Simulation summary

We ran r²SCAN on an V atom inserted into amorphous W64B20N16 (optimized from starting points in the largest free-volume pockets, avg. over sites) (remark: this method missed its lab check; a learned potential made the glass; some hops don't start from their lowest state; single hops understate the barrier to diffusion) and found that its lowest single-hop migration barrier is 1.89 eV and its saddle-point energy of the lowest-barrier hop relative to bulk V is 1.40 eV.
We ran RPBE on r2SCAN geometries on an V atom inserted into amorphous Ti42Si8N50 (optimized from starting points in the largest free-volume pockets, avg. over sites) (remark: the same calculation in r2SCAN missed its lab check; a learned potential made the glass; single hops understate the barrier to diffusion) and found that its lowest single-hop migration barrier is 1.43 eV and its saddle-point energy of the lowest-barrier hop relative to bulk V is 1.13 eV.
When titanium interstitial in amorphous Ru50Ti50 (optimized from starting points in the largest free-volume pockets, avg. over sites) is calculated with r²SCAN (remark: this method missed its lab check; a learned potential made the glass; single hops understate the barrier to diffusion), the lowest single-hop migration barrier is 1.46 eV.
We ran PBEsol on r2SCAN geometries on sodium interstitial in amorphous W64B20N16 (optimized from starting points in the largest free-volume pockets, avg. over sites) (remark: the same calculation in r2SCAN missed its lab check; a learned potential made the glass; single hops understate the barrier to diffusion) and found that its lowest single-hop migration barrier is 1.59 eV and its saddle-point energy of the lowest-barrier hop relative to bulk Na is 4.27 eV.
We ran PBEsol on r2SCAN geometries on tantalum interstitial in amorphous Pd80Si20 (optimized from starting points in the largest free-volume pockets, avg. over sites) (remark: the same calculation in r2SCAN missed its lab check; a learned potential made the glass; other atoms move most in some hops; single hops understate the barrier to diffusion) and found that its lowest single-hop migration barrier is 1.09 eV.
When tin interstitial in amorphous Ni60Nb40 (optimized from starting points in the largest free-volume pockets, avg. over sites) is calculated with RPBE on r2SCAN geometries (remark: the same calculation in r2SCAN missed its lab check; a learned potential made the glass; other atoms move most in some hops; single hops understate the barrier to diffusion), the lowest single-hop migration barrier is 1.36 eV.
When niobium interstitial in amorphous Cu50Ta50 (optimized from starting points in the largest free-volume pockets, avg. over sites) is calculated with PBEsol on r2SCAN geometries (remark: the same calculation in r2SCAN missed its lab check; a learned potential made the glass; some hops end in hardly any well; single hops understate the barrier to diffusion), the lowest single-hop migration barrier is 1.37 eV.
When antimony interstitial in amorphous Ta2N (optimized from starting points in the largest free-volume pockets, avg. over sites) is calculated with r²SCAN (remark: this method missed its lab check; a learned potential made the glass; other atoms move most in some hops; some hops don't start from their lowest state; single hops understate the barrier to diffusion), the lowest single-hop migration barrier is 2.10 eV.
We ran RPBE on r2SCAN geometries on phosphorus interstitial in amorphous Ni60Nb40 (optimized from starting points in the largest free-volume pockets, avg. over sites) (remark: the same calculation in r2SCAN missed its lab check; a learned potential made the glass; single hops understate the barrier to diffusion) and found that its lowest single-hop migration barrier is 0.99 eV.
We ran PBEsol on r2SCAN geometries on tungsten interstitial in amorphous Ru50Ti50 (optimized from starting points in the largest free-volume pockets, avg. over sites) (remark: the same calculation in r2SCAN missed its lab check; a learned potential made the glass; single hops understate the barrier to diffusion) and found that its lowest single-hop migration barrier is 1.09 eV.
When bismuth interstitial in amorphous W4N (optimized from starting points in the largest free-volume pockets, avg. over sites) is calculated with RPBE on r2SCAN geometries (remark: the same calculation in r2SCAN missed its lab check; a learned potential made the glass; the glass settled further at some sites; single hops understate the barrier to diffusion), the lowest single-hop migration barrier is 1.88 eV and the saddle-point energy of the lowest-barrier hop relative to bulk Bi is 5.14 eV.
When an extra B atom in amorphous Ru46W28N26 (relaxed from the largest voids, mean over sites) is calculated with r²SCAN (remark: this method missed its lab check; a learned potential made the glass; single hops understate the barrier to diffusion), the lowest single-hop migration barrier is 1.11 eV and the saddle-point energy of the lowest-barrier hop relative to bulk B is 0.40 eV.
When an V atom inserted into amorphous Ta40W35Si25 (optimized from starting points in the largest free-volume pockets, avg. over sites) is calculated with r²SCAN (remark: this method missed its lab check; a learned potential made the glass; other atoms move most in some hops; the glass settled further at some sites; single hops understate the barrier to diffusion), the lowest single-hop migration barrier is 1.30 eV and the saddle-point energy of the lowest-barrier hop relative to bulk V is 1.83 eV.
When zinc interstitial in amorphous Ta39Al14N47 (optimized from starting points in the largest free-volume pockets, avg. over sites) is calculated with RPBE on r2SCAN geometries (remark: the same calculation in r2SCAN missed its lab check; a learned potential made the glass; other atoms move most in some hops; the glass settled further at some sites; single hops understate the barrier to diffusion), the lowest single-hop migration barrier is 1.09 eV and the saddle-point energy of the lowest-barrier hop relative to bulk Zn is 2.91 eV.
When platinum interstitial in amorphous Mo2C (optimized from starting points in the largest free-volume pockets, avg. over sites) is calculated with PBEsol on r2SCAN geometries (remark: the same calculation in r2SCAN missed its lab check; a learned potential made the glass; other atoms move most in some hops; single hops understate the barrier to diffusion), the lowest single-hop migration barrier is 2.08 eV and the saddle-point energy of the lowest-barrier hop relative to bulk Pt is 2.72 eV.
When platinum interstitial in amorphous Ti35Al15N50 (optimized from starting points in the largest free-volume pockets, avg. over sites) is calculated with r²SCAN (remark: this method missed its lab check; a learned potential made the glass; other atoms move most in some hops; the glass settled further at some sites; single hops understate the barrier to diffusion), the lowest single-hop migration barrier is 1.48 eV and the saddle-point energy of the lowest-barrier hop relative to bulk Pt is 1.54 eV.
When silicon interstitial in amorphous Ru46W28N26 (optimized from starting points in the largest free-volume pockets, avg. over sites) is calculated with r²SCAN (remark: this method missed its lab check; a learned potential made the glass; the glass settled further at some sites; single hops understate the barrier to diffusion), the lowest single-hop migration barrier is 1.29 eV and the saddle-point energy of the lowest-barrier hop relative to bulk Si is 0.74 eV.
We ran PBEsol on r2SCAN geometries on an extra Ga atom in amorphous Ru50Ti50 (relaxed from the largest voids, mean over sites) (remark: the same calculation in r2SCAN missed its lab check; a learned potential made the glass; single hops understate the barrier to diffusion) and found that its lowest single-hop migration barrier is 1.29 eV.
We ran RPBE on r2SCAN geometries on an extra Y atom in amorphous TaC (relaxed from the largest voids, mean over sites) (remark: the same calculation in r2SCAN missed its lab check; a learned potential made the glass; the glass settled further at some sites; other atoms move most in some hops; single hops understate the barrier to diffusion) and found that its lowest single-hop migration barrier is 2.42 eV.
When an extra Sn atom in amorphous TiN (relaxed from the largest voids, mean over sites) is calculated with RPBE on r2SCAN geometries (remark: the same calculation in r2SCAN missed its lab check; a learned potential made the glass; the glass settled further at some sites; single hops understate the barrier to diffusion), the lowest single-hop migration barrier is 2.27 eV.
When beryllium interstitial in amorphous Ta4N5 (optimized from starting points in the largest free-volume pockets, avg. over sites) is calculated with r²SCAN (remark: this method missed its lab check; a learned potential made the glass; single hops understate the barrier to diffusion), the lowest single-hop migration barrier is 1.06 eV.